Simulation summary

amorphous mixed oxide of indium, gallium and zinc in the atomic proportions 4:2:3, O atom (bonded to 1 In and 2 Zn; 3.11 Å from the defect) at interstitial H (charge -1; as H on metal; nearest metals In at 1.9 Å, In at 1.9 Å, Zn at 3.5 Å, Zn at 3.5 Å and In at 3.6 Å)
functional: LAK on r2SCAN geometries
remark: such values missed their lab check; a learned potential made the glass; usually not the lowest form at this charge; includes a lasting rearrangement of the glass
¹⁷O QCC (C_Q): 5.41 MHz

amorphous InGaZnO4 quenched at 3 K/ps, O atom (bonded to 1 In, 1 Ga and 2 Zn; 3.32 Å from the defect) at interstitial H (charge -1; as a hydroxyl; nearest metals Zn at 2.3 Å, Zn at 2.6 Å, Zn at 2.6 Å, In at 2.7 Å and Zn at 2.9 Å)
functional: HSE06 on r2SCAN geometries
remark: such values missed their lab check; a learned potential made the glass; metals trap two of the electrons, and in HSE06 such forms are almost never as stable as charge +1; includes a lasting rearrangement of the glass
¹⁷O QCC (C_Q): 2.63 MHz

amorphous mixed oxide of indium, gallium and zinc in the atomic proportions 3:1:2, O atom (bonded to 1 In and 3 Zn at 1.89 to 2.15 Å), defect-free, melt-quenched sample 1
functional: HSE06 on r2SCAN geometries
remark: such values missed their lab check; a learned potential made the glass
¹⁷O QCC (C_Q): 0.48 MHz

amorphous In-Zn oxide (In:Zn = 1:3), O atom (bonded to 2 In and 1 Zn; to 2 In and 2 Zn without the defect; 2.53 Å from the defect) at an O vacancy (charge +2; the missing O was bonded to 2 In and 2 Zn; nearest metals In at 2.2 Å, Zn at 2.5 Å, Zn at 2.5 Å, In at 2.7 Å and In at 3.2 Å)
functional: LAK on r2SCAN geometries
remark: such values missed their lab check; a learned potential made the glass
¹⁷O QCC (C_Q): 4.51 MHz

amorphous In-Ga-Zn oxide (In:Ga:Zn = 4:1:1), O atom (bonded to 4 In at 2.10 to 2.29 Å), defect-free, quenched sample 4
functional: r2SCAN
remark: such values missed their lab check; a learned potential made the glass; the sign means little, as η is near 1
¹⁷O QCC (C_Q): 1.98 MHz
η (EFG): 0.99

amorphous mixed oxide of indium, gallium and zinc in the atomic proportions 2:1:1, O atom (neighbours Ga at 1.87 Å (which has 3 O), Zn at 2.02 Å (4 O), In at 2.22 Å (5 O), In at 2.31 Å (6 O); 2.91 Å from the defect) at interstitial H (charge -1; as H on metal; nearest metals Ga at 1.5 Å, In at 2.3 Å, In at 2.9 Å, In at 3.1 Å and In at 3.3 Å)
functional: HSE06 on r2SCAN geometries
remark: such values missed their lab check; a learned potential made the glass; usually not the lowest form at this charge; includes a lasting rearrangement of the glass
¹⁷O QCC (C_Q): -3.15 MHz
η (EFG): 0.38

amorphous InGaO_x (In/Ga = 2/1), O atom (bonded to 2 In and 1 Ga; 2.75 Å from the defect) at an O vacancy holding one H (charge -1; as H on metal; the missing O was bonded to 2 In and 1 Ga; nearest metals In at 1.8 Å, In at 2.2 Å, Ga at 2.9 Å, Ga at 3.2 Å and Ga at 3.2 Å)
functional: r2SCAN
remark: such values missed their lab check; a learned potential made the glass; it may ionize in a larger cell; metals trap two of the electrons, and in HSE06 such forms are almost never as stable as charge +1
¹⁷O QCC (C_Q): 4.07 MHz
η (EFG): 0.13

amorphous mixed oxide of indium, gallium and zinc in the atomic proportions 1:3:2, O atom (bonded to 1 In, 1 Ga and 1 Zn; 3.28 Å from the defect) at an O vacancy holding two H (charge +2; as one H on metal and a hydroxyl; the missing O was bonded to 2 Ga and 1 Zn; nearest metals Ga at 1.9 Å, Ga at 2.0 Å, Zn at 2.9 Å, Ga at 3.3 Å and Ga at 3.3 Å)
functional: r2SCAN
remark: such values missed their lab check; a learned potential made the glass
¹⁷O QCC (C_Q): 4.89 MHz
η (EFG): 0.07

amorphous Ga-Zn oxide (Ga:Zn = 1:2), O atom (bonded to 1 Ga and 3 Zn; 2.99 Å from the defect) at interstitial H (charge -1; as H on metal; nearest metals Ga at 1.6 Å, Zn at 1.8 Å, Zn at 2.8 Å, Ga at 2.9 Å and Ga at 2.9 Å)
functional: r2SCAN
remark: such values missed their lab check; a learned potential made the glass; usually not the lowest form at this charge
¹⁷O QCC (C_Q): -2.42 MHz
η (EFG): 0.83

amorphous In-Ga-Zn oxide (In:Ga:Zn = 5:1:3), O atom (of a hydroxyl; neighbours Zn at 2.04 Å (which has 4 O), In at 2.17 Å (5 O), In at 2.25 Å (6 O); H at 1.006 Å; 1.01 Å from the defect) at interstitial H (charge -1; as a hydroxyl; nearest metals Zn at 2.7 Å, In at 2.8 Å, In at 2.8 Å, In at 2.8 Å and Zn at 2.9 Å)
functional: LAK on r2SCAN geometries
remark: such values missed their lab check; a learned potential made the glass; it may ionize in a larger cell; metals trap two of the electrons, and in HSE06 such forms are almost never as stable as charge +1; includes a lasting rearrangement of the glass
¹⁷O QCC (C_Q): -4.59 MHz
η (EFG): 0.48

amorphous InZnO_x (In/Zn = 1/1), O atom (bonded to 1 In and 3 Zn at 1.92 to 2.21 Å), defect-free, melt-quenched sample 4
functional: LAK on r2SCAN geometries
remark: such values missed their lab check; a learned potential made the glass
¹⁷O QCC (C_Q): 2.62 MHz

amorphous In-Zn oxide (In:Zn = 5:1), O atom (bonded to 4 In; 2.92 Å from the defect) at an O vacancy holding two H (charge 0; as two H on metals; the missing O was bonded to 3 In; nearest metals In at 2.0 Å, In at 2.1 Å, In at 2.3 Å, In at 2.8 Å and In at 3.3 Å)
functional: r2SCAN
remark: such values missed their lab check; a learned potential made the glass; the sign means little, as η is near 1
¹⁷O QCC (C_Q): 1.21 MHz
η (EFG): 0.95

amorphous mixed oxide of indium, gallium and zinc in the atomic proportions 3:1:1, O atom (bonded to 2 In and 2 Ga at 1.86 to 2.31 Å), defect-free, melt-quenched sample 4
functional: r2SCAN with semicore states
remark: such values missed their lab check; a learned potential made the glass
¹⁷O QCC (C_Q): -2.42 MHz

amorphous mixed oxide of indium, gallium and zinc in the atomic proportions 10:1:1, O atom (bonded to 4 In; 2.80 Å from the defect) at an O vacancy (charge 0; the missing O was bonded to 3 In; nearest metals In at 1.5 Å, In at 1.9 Å, In at 2.6 Å, In at 3.0 Å and In at 3.5 Å)
functional: r2SCAN
remark: such values missed their lab check; a learned potential made the glass
¹⁷O QCC (C_Q): 1.38 MHz
η (EFG): 0.89

amorphous mixed oxide of indium, gallium and zinc in the atomic proportions 1:2:1, O atom (bonded to 1 In, 1 Ga and 2 Zn; 3.08 Å from the defect) at interstitial H (charge -1; as H on metal; nearest metals Zn at 1.6 Å, In at 1.9 Å, Ga at 2.8 Å, In at 2.9 Å and In at 2.9 Å)
functional: r2SCAN
remark: such values missed their lab check; a learned potential made the glass; usually not the lowest form at this charge
¹⁷O QCC (C_Q): -2.90 MHz
η (EFG): 0.69

amorphous mixed oxide of indium, gallium and zinc in the atomic proportions 1:3:6, O atom (bonded to 1 In, 1 Ga and 1 Zn; 3.25 Å from the defect) at interstitial H (charge -1; as H on metal; nearest metals Zn at 1.7 Å, Zn at 1.7 Å, Ga at 2.6 Å, Zn at 2.7 Å and Ga at 3.0 Å)
functional: HSE06 on r2SCAN geometries
remark: such values missed their lab check; a learned potential made the glass; usually not the lowest form at this charge; the sign means little, as η is near 1
¹⁷O QCC (C_Q): 4.31 MHz

amorphous mixed oxide of indium, gallium and zinc in the atomic proportions 5:1:6, O atom (bonded to 2 In and 2 Zn; to 1 In and 2 Zn without the defect; 2.82 Å from the defect) at interstitial H (charge -1; as a hydroxyl; nearest metals In at 2.5 Å, In at 2.6 Å, Zn at 2.6 Å, Zn at 2.7 Å and In at 2.9 Å)
functional: r2SCAN
remark: such values missed their lab check; a learned potential made the glass; it may ionize in a larger cell; metals trap two of the electrons, and in HSE06 such forms are almost never as stable as charge +1; includes a lasting rearrangement of the glass; the sign means little, as η is near 1
¹⁷O QCC (C_Q): -2.56 MHz
η (EFG): 0.97

amorphous mixed oxide of indium, gallium and zinc in the atomic proportions 2:2:1, O atom (bonded to 2 In, 1 Ga and 1 Zn at 1.82 to 2.37 Å), defect-free, melt-quenched sample 2
functional: r2SCAN with semicore states
remark: such values missed their lab check; a learned potential made the glass
¹⁷O QCC (C_Q): 2.71 MHz